Computed values

When Cu$_2$AuRh [No. 123] is calculated with DFT (LDA), the lowest q = 0 optical phonon frequency ν$_{opt}$ (minus sign if imaginary) is 100.5 cm^-1.
When a (010)-oriented film of Ni$_5$Ti (thickness ≈ 10 Å, Cu substituted for the outermost Ni) is calculated with WC, the near-Fermi-level density of states (DOS, window half-width ≈ 0.2 eV) is 0.830 states/eV per atom.
When the (11$\bar{2}$0) facet of NaIBr$_2$ [No. 194] (11.5-Å-thick slab) is calculated with SCAN+rVV10, the valence band maximum below the vacuum level is 6.16 eV.
When a neutral missing Ca atom in AuPd$_3$Ca$_2$Si$_4$ [No. 115] (calculated in a cell of 40 atoms) is calculated with DFT (r2SCAN), the near-Fermi-level density of states (DOS, window half-width ≈ 0.4 eV) is 0.461 states/eV per atom.
When a neutral missing Mg atom in ZnCdMgSe$_3$ [No. 156] (calculated in a cell of 54 atoms) is calculated with DFT (LDA) (remark: doubtful: the moment doesn't fit the electron count, so bands are partly filled on this k-mesh), the total spin magnetic moment of the cell is 1.49 Bohr magnetons and the largest local spin magnetic moment μ$_{spin}$ is 0.388 Bohr magnetons.
When a neutral missing Ba atom (site 1 of 2) in Ru$_2$ZrBa$_3$O$_9$ [No. 194] (calculated in a cell of 30 atoms) is calculated with DFT (r2SCAN), the near-Fermi-level density of states (DOS, window half-width ≈ 0.4 eV) is 0.453 states/eV per atom.
We ran DFT-PBEsol on Mn substituting for vanadium in VNb$_3$S$_6$ [No. 182] (substituted fraction x = 1/4) and found that its lattice parameter a is 5.723 Å, its c-axis lattice parameter is 12.03 Å, its mean dopant-site bond length (CN = 6) is 2.421 Å and its relative change in volume per atom is 0.281 %.
When Bi$_2$Cs$_2$O$_5$ [No. 1] is calculated with DFT-PBEsol (remark: doubtful: a reported test of magnetic order or of stability may not show what is said of it), the bulk modulus K is 25 GPa.
We ran hybrid DFT (HSE06) on Ga$_{12}$Ni$_3$Fe [No. 38] (remark: doubtful: it includes the strain energy of another functional's geometry) and found that its energy relative to the composition-weighted average of NiGa$_3$ and FeGa$_3$ in their P42/mnm forms is -7.154 meV atom⁻¹.
When AuPd$_3$V$_4$Ti$_8$ [No. 8] is calculated with HSE12s (remark: doubtful: it includes the strain energy of another functional's geometry), the energy relative to the composition-weighted average of Ti$_2$VAu and Ti$_2$VPd in their Ama2 forms is -2.188 meV atom⁻¹.
We ran mTASK on Hf4PtPd [P4/mmm] and found that its near-Fermi-level density of states (DOS, window half-width ≈ 0.4 eV) is 0.514 states/eV per atom.
When Zn₄STeSe₂ [Pm] is calculated with SevenNet-l3i5 (machine-learned potential), the Hill-averaged shear modulus G$_H$ is 20.20 GPa, the VRH Young's modulus is 54.08 GPa, the largest normal-mode wavenumber at the simulation cell's Brillouin-zone center is 284.1 cm^-1, the energy relative to the composition-weighted average of Zn$_4$STe$_3$ and Zn$_4$SSe$_3$ in their R3m forms is 10.78 meV atom⁻¹, the Poisson's ratio (Hill) is 0.339 and the aggregate compressional wave velocity V$_P$ is 4.085 km/s.
When the (110) facet of WCaBa$_2$O$_6$ [No. 225] (11.8-Å-thick slab) is calculated with DFT (r2SCAN), the valence band maximum below the vacuum level is 5.28 eV.
We ran DFT (r2SCAN) on the (110) surface of MgZrPdCu [F-43m] (13.6 Å film) and found that its workfunction is 3.78 eV.
We ran DFT-PBEsol on N substituting for O in FrSbO$_3$ [No. 148] (substituted fraction x = 1/18) and found that its total spin magnetic moment of the cell is 1 Bohr magnetons and its largest local spin magnetic moment μ$_{spin}$ is 0.730 Bohr magnetons.
When Rb substituting for K in KBS$_2$ [No. 167] (substituted fraction x = 1/6) is calculated with r²SCAN+rVV10 (remark: doubtful: it includes the strain energy of another functional's geometry), the substitutional energy is 0.01 eV.
We ran r²SCAN+D3(BJ) on a nanosheet of Ag$_2$BrCl$_3$ [No. 6] (1-layer-thick film) and found that its near-Fermi-level density of states (DOS, window half-width ≈ 0.2 eV) is 1.089 states/eV per atom.
We ran hybrid DFT (HSE06) on Ta substituting for Ti in lithium niobate-type TiMgO$_3$ (substituted fraction x = 1/8) (remark: doubtful: it includes the strain energy of another functional's geometry) and found that its substitutional energy is 2.08 eV.
When InLi$_2$SbSe$_4$ [No. 119] is calculated with BEEF-vdW (remark: doubtful: it includes the strain energy of another functional's geometry), the ΔE$_f$ is -0.69 eV/atom.
We ran r²SCAN+SOC on neutral Sr on the Ba site (14-fold site) in CuSr$_2$Ba$_2$ [No. 123] (calculated in a cell of 30 atoms) and found that its near-Fermi-level density of states (DOS, window half-width ≈ 0.4 eV) is 1.054 states/eV per atom.
We ran DFT (r2SCAN) on Li substituting for Cu (site 1 of 2) in Cu$_3$Sr$_2$O$_5$ [No. 65] (substituted fraction x = 1/12) and found that its lattice parameter a is 3.902 Å, its b-axis length is 19.43 Å, its c-axis lattice parameter is 3.464 Å, its mean dopant-site bond length (CN = 4) is 2.042 Å and its relative change in volume per atom is -0.140 %.
We ran DFT (r2SCAN) on NiTeO4 [Imma] (remark: not the ground state) and found that its largest local spin magnetic moment μ$_{spin}$ is 1.661 Bohr magnetons.
We ran r²SCAN+rVV10 on Be substituting for Co in Fe2CoGe [F-43m] (1 in 8) and found that its substitutional energy is 0.66 eV.
We ran MS0 on an As atom occupying a S lattice site (site 2 of 3) in VWS₃Se [Imm2] (substitution level 1/12) and found that its near-Fermi-level density of states (DOS, window half-width ≈ 0.4 eV) is 0.223 states/eV per atom, its degree of spin polarisation around E$_F$ is 18.70 %, its total spin magnetic moment of the cell is 4.507 Bohr magnetons and its largest local spin magnetic moment μ$_{spin}$ is 1.202 Bohr magnetons.